{"compound": "Y8Ru", "space_group": "P-62m", "system": "99Ru Mössbauer spectrum", "method": "r2SCAN", "isomer shift at Ru nuclei with respect to a metallic Ru absorber [mm/s]": 0.15, "Mössbauer quadrupole coupling of ruthenium [mm/s]": 0.18, "EFG tensor eigenvalue Vzz for Ru [×10²¹ V/m²]": 2.38, "EFG asymmetry parameter η at the Ru site": 0.28}
{"compound": "YbRu", "space_group": "Pm-3m", "system": "99Ru Mössbauer spectrum", "method": "r2SCAN", "isomer shift at Ru nuclei with respect to a metallic Ru absorber [mm/s]": -0.21, "Mössbauer quadrupole coupling of ruthenium [mm/s]": 0.00}
{"compound": "La2RuPd3As4", "space_group": "P-4m2", "system": "99Ru Mössbauer spectrum", "method": "r2SCAN", "isomer shift at Ru nuclei with respect to a metallic Ru absorber [mm/s]": -0.64, "Mössbauer quadrupole coupling of ruthenium [mm/s]": -0.51, "EFG tensor eigenvalue Vzz for Ru [×10²¹ V/m²]": -6.52, "EFG asymmetry parameter η at the Ru site": 0.00}
{"compound": "MoRu2Zn", "space_group": "Fm-3m", "system": "99Ru Mössbauer spectrum", "method": "r2SCAN", "isomer shift at Ru nuclei with respect to a metallic Ru absorber [mm/s]": -0.26, "Mössbauer quadrupole coupling of ruthenium [mm/s]": 0.00}